Computed values

HSE06 run on Ga9As8N [P1, #1] finished: computed electronic band gap = 0.68 eV
r²SCAN+U+rVV10 run on Cu(NO3)2 [R-3, #148] finished: ρ_calc = 2.64 g cm⁻³, formation energy with respect to competing phases = 14 meV atom⁻¹
rev-vdW-DF2 run on TlGa7Br8Cl8 [P1, #1] finished: magnetization M = 0.00 μ_B/atom
r²SCAN run on Pt11Ge6 [C222], (111) surface finished: γ_surf = 1.13 J m-2